First-principles data

Q: What does HSE06 hybrid DFT give for the (100) surface of Mg7Sn (I4/mmm) (11.2 Å film) (remark: doubtful)?
A: The average DOS within approximately ±0.2 eV of the Fermi level is 0.402 states/eV per atom.

Task: estimate the r2SCAN meta-GGA result for a neutral Al vacancy (site 2 of 10) in CoAl5 (P3m1) (cell size N_atoms = 48).
Answer: average displacement of first-nearest-neighbor atoms away from the defect site -0.172 Å and maximum host-atom displacement 0.211 Å

Task: estimate the r2SCAN+D3(BJ)-ATM result for a Cd-for-Ga substitution (site 1 of 4) in InGa4NAs4 (R3m) (1 of 16 replaced) (remark: doubtful).
Answer: M_tot per cell 0.419 Bohr magnetons and largest atomic spin magnetic moment 0.043 Bohr magnetons

Task: estimate the HSE06 hybrid DFT result for a two-dimensional structure of ordered GeS1.5Se0.5 (remark: doubtful: it includes the strain energy of another functional's geometry).
Answer: ΔEf -0.19 eV/atom

Q: What does r2SCAN+D3(BJ)-ATM give for Sr5As3 (P63/mcm)?
A: The average DOS within approximately ±0.4 eV of the Fermi level is 0.248 states/eV per atom.

Task: estimate the r2SCAN meta-GGA result for ZrPt12In3 (P4/mmm).
Answer: lattice parameter a 4.019 Å and c lattice constant 16.04 Å

Q: What does MS0 give for a tetragonal YC2(001) slab (I4/mmm) (9.2-Å-thick slab)?
A: The average DOS within approximately ±0.2 eV of the Fermi level is 0.363 states/eV per atom.

Q: What does BEEF-vdW give for a Ni-for-In substitution (site 2 of 2) in ε-InSe (P-6m2) (1 of 16 replaced)?
A: The M_tot per cell is 1.001 Bohr magnetons and the largest atomic spin magnetic moment is 0.726 Bohr magnetons.

Q: What does MACE-MPA-0 (machine-learned potential) give for Fe4Ni (R-3m)?
A: The atomic volume is 11.8 Å3/atom.

Task: estimate the DFT-LDA result for the (10-11) surface of Ag4In (R-3m) (7.7 Å film).
Answer: work function 4.43 eV

Task: estimate the DFT (PBEsol) result for an Au-for-Cu substitution in HgBa2CuO4 (P4/mmm) (1 of 4 replaced).
Answer: average DOS within approximately ±0.4 eV of the Fermi level 0.106 states/eV per atom

Task: estimate the r2SCAN+rVV10 result for the (100) surface of HfTiNi2 (P21/m) (14.2 Å film).
Answer: calculated band-gap energy 0.00 eV

Task: estimate the HSE06 hybrid DFT result for the (100) surface of La2Y2Ge2O (I4/mmm) (11.3 Å film).
Answer: work function 2.99 eV

Q: What does HSE06+D3 give for a two-dimensional structure of LiScI4 (C2/m) (1-layer)?
A: The calculated band-gap energy is 2.65 eV.

Q: What does HSE06 hybrid DFT give for a K2ThAu2Te4(100) slab (C2/m) (8.1-Å-thick slab)?
A: The surface energy is 0.17 J/m².

Task: estimate the DFT (PBEsol) result for RhIrB2O6 (R-3).
Answer: calculated max. energy gap near EF 1.303 eV and calculated E_gap (HOMO-LUMO) 1.303 eV

Task: estimate the r2SCAN+rVV10 result for a neutral In vacancy (next to 4 P) in In2Al3P2Sb3 (Cm) (30-atom cell) (remark: doubtful: the moment doesn't fit the electron count, so bands are partly filled on this k-mesh).
Answer: calculated E_gap (HOMO-LUMO) 0.000 eV

Q: What does WC give for a two-dimensional structure of Nb2Pt2SeS3Te4 (remark: doubtful: it includes the strain energy of another functional's geometry)?
A: The ΔE_mix vs. isostructural 2D NbPtSe2Te2 and 2D NbPtS2Te2 is 1.277 meV per atom.

Q: What does DFT (PBEsol) give for Pd4Cd4Ag (Imm2)?
A: The average DOS within approximately ±0.4 eV of the Fermi level is 0.297 states/eV per atom and the excess enthalpy over a mechanical mixture of I4/mmm Pd4Ag5 and I4/mmm Pd4Cd5 is -29.99 meV per atom.

Q: What does DFT (PBEsol) give for a Mg4La2PtAg(110) slab (Amm2) (5.8-Å-thick slab)?
A: The work function is 3.45 eV.

Q: What does HSEsol give for a two-dimensional structure of ordered Sb2S0.5Te2.5 (Cm) (1-layer)?
A: The calculated minimum direct energy gap is 1.179 eV.

Q: What does HSE06 hybrid DFT give for a neutral La vacancy (site 2 of 3) in La3YO6 (P-6m2) (cell size N_atoms = 30)?
A: The calculated max. energy gap near EF is 2.990 eV, the calculated E_gap (HOMO-LUMO) is 0.000 eV, the M_tot per cell is 3 Bohr magnetons and the largest atomic spin magnetic moment is 0.381 Bohr magnetons.

Q: What does HSE06 hybrid DFT give for a Bi-for-Zn substitution in ZnN6 (C2) (1 of 6 replaced)?
A: The substitution energy E_sub is 2.76 eV.

Task: estimate the MACE-MPA-0+D3(BJ) (machine-learned potential) result for CsAu2As (Cmcm).
Answer: Debye temperature from elastic constants 92.91 K

Task: estimate the DFT (PBEsol) result for La2YP2 (P4/mbm).
Answer: atomic volume 24.5 Å3/atom

Q: What does DFT-LDA give for a (101) surface slab of FeAu4 (roughly 8 Å in thickness, a {551} face of the cubic parent, outermost gold substituted with mercury)?
A: The net magnetic moment μ is 0.60 μ_B/atom.

Q: What does r2SCAN meta-GGA give for a neutral In vacancy (site 3 of 8) in ordered InP0.625As0.375 (P3m1) (cell size N_atoms = 48)?
A: The average displacement of first-nearest-neighbor atoms away from the defect site is -0.255 Å and the maximum host-atom displacement is 0.361 Å.

Q: What does r2SCAN meta-GGA give for SrAuP (I-4m2)?
A: The lattice parameter a is 4.320 Å and the c lattice constant is 14.98 Å.

Task: estimate the r2SCAN meta-GGA result for ScSbO3 (R3m).
Answer: effective mass of electrons 0.61 m0

Task: estimate the r2SCAN+SOC result for the (11-20) surface of HgGeS (P3m1) (7.1 Å film).
Answer: E_vac − E_CBM 4.26 eV

Task: estimate the DD-RSH-CAM result for an Y-for-La substitution in LaAl3O6 (C2/c) (1 of 4 replaced).
Answer: calculated max. energy gap near EF 7.836 eV and calculated E_gap (HOMO-LUMO) 7.836 eV

Task: estimate the r2SCAN meta-GGA result for a Ta2Ru3(110) slab (I4/mmm) (8.9-Å-thick slab).
Answer: work function 4.55 eV